DFT results

Sn<sub>3</sub>In<sub>3</sub>Ir<sub>4</sub> (P2/m) by PBEsol -> N(E) within ~0.2 eV of E<sub>F</sub> 0.393 states/eV per atom, Voigt–Reuss–Hill shear modulus 51.92 GPa, aggregate Young's modulus Y (VRH) 139.8 GPa, Hill-averaged Poisson ratio 0.346, polycrystalline P-wave velocity 4.174 km s⁻¹, polycrystalline shear wave velocity 2.026 km s⁻¹